Computed values

Formula	System	Functional	Remark	Result
gas-phase reaction Sc(NEtMe)3 → ScH(NEtMe)2 + MeN=CHMe	-	transition-state theory on ωB97M-V//PBE0-D3(BJ)	not checked against measurements; the saddle lies below the separated products	log10 of the high-pressure rate constant in s⁻¹ (200 °C) 0.3; log10 of the high-pressure rate constant in s⁻¹ (300 °C) 3.7; log10 of the high-pressure rate constant in s⁻¹ (400 °C) 6.2
w-GaN:La with La at 33.3% of cation sites	single-domain (0001) epitaxial film, -2% biaxial strain, alloy modeled by one Ga32La16N48 SQS	DFT-PBEsol	not checked against measurements; functionals disagree widely	piezoelectric constant e33 0.28 C/m²
amorphous InGaZnO4 with a low mass density of 5.24 g cm⁻³	Zn atom (bonded to 4 O at 1.96 to 2.08 Å), quenched sample no. 8, free of defects	DFT-r2SCAN	such values missed their lab check; a learned potential made the glass	quadrupole coupling C_Q of ⁶⁷Zn 23.3 MHz; field-gradient asymmetry η 0.14
chlorinated m-HfO2(-111) with 9.2 Cl/nm²	reaction HfI* + 3 Cl* → Hf vacancy + HfCl3I(g) at a top Hf atom (originally bonded to 4 O and 3 Cl), in-plane supercell area: 1.31 nm2	HSE06-D3(BJ)//r2SCAN+rVV10	not checked against measurements; includes the strain of a crowded layer; may include a rearrangement of the surface	desorption energy of the etch product 1.85 eV
a-Al2O3 surface at a coverage of 7.2 OH/nm²	band of the rock of CH3 bonded to Si (the higher in wavenumber of 2 such; 3 modes per cell) at the reacting site after the step O-H* + SiMe3(NMe2) → O-SiMe3* + HNMe2, slab model with a cell area of 1.1 nm²	DFT-PBEsol	such values missed their lab check in r2SCAN+rVV10; one small patch, and a learned potential made the glass; the product may have lower forms	harmonic wavenumber (intensity-weighted mean) 822 cm-1
rutile cell of 8 TiO2 formula units in which silicon replaces 1 of the titanium atoms	(110) epilayer, in-plane biaxial strain 0%, space group C2/m, rutile prototype axes a ≤ b, monodomain, strain clamped, T = 0 K	DFT (LDA)	the same calculation in r2SCAN+rVV10 missed its lab check; for one orientation of the dopants; undoped rutile TiO2 comes out much too soft	lowest principal static permittivity 77.3; middle principal static permittivity 83.6; highest principal static permittivity 123
In-Zn-O in the amorphous phase (In:Zn at. ratio 1:3)	O atom (bonded to 1 In and 3 Zn; 3.76 Å from the defect) at an O vacancy (charge +2; the missing O was bonded to 3 In and 1 Zn; nearest metals In at 2.0 Å, In at 2.2 Å, In at 2.6 Å, Zn at 2.8 Å and Zn at 2.9 Å)	HSE06 on r2SCAN geometries	such values missed their lab check; a learned potential made the glass; includes a lasting rearrangement of the glass	quadrupole coupling C_Q of ¹⁷O -2.92 MHz
product-side complex along the gas-phase abstraction path from MoOF4 + SiCl3 to MoOF3 + SiCl3F	spin multiplicity 2	PW6B95-D3(BJ)//ωB97X-D3(BJ)	not checked against measurements	enthalpy at 298 K relative to the separated reactants -251.9 kJ/mol
NiCp(NO) adsorbed on Ni/Si-terminated NiSi(010) (axes b < a < c)	-	optB88-vdW//rev-vdW-DF2	the same calculation in rev-vdW-DF2 missed its lab check	adsorption energy (negative if bound) -2.93 eV; formation energy (against Ni(s), CH4(g), NH3(g), H2O(g) and H2(g)) 6.19 eV
bare β-Si3N4(0001)	etch step NF3(g) → 3 F (each on 1 Si) + N (on 1 N), with the surface's Si-N parted (NF3 breaking its N-F bond), 1.50 nm² cell	r2SCAN+rVV10	the surface is metastable, as it has a lower form; charges from the smooth valence density	total Bader charge of the atoms that came from the gas (with the products adsorbed) -2.24 e
V,N-codoped polar orthorhombic ZrO2 (Pca2₁) with V on 12.5% of cation sites and N on 6.25% of anion sites	unstressed, disorder represented by a single Zr28V4O60N4 quasirandom cell	r2SCAN+rVV10	not checked against measurements; the polar phase is strongly distorted; a more distorted form of the stress-free polar phase is lower	Hill bulk modulus 185 GPa; Hill shear modulus 77 GPa
surface dissociation step C2H2(ad) → 2 CH(ad) on tungsten(110)	-	r2SCAN+rVV10//rev-vdW-DF2	the same calculation in rev-vdW-DF2 missed its lab check	activation barrier from the adsorbed reactant 1.09 eV; energy of the transition state relative to the gas-phase reactant -3.92 eV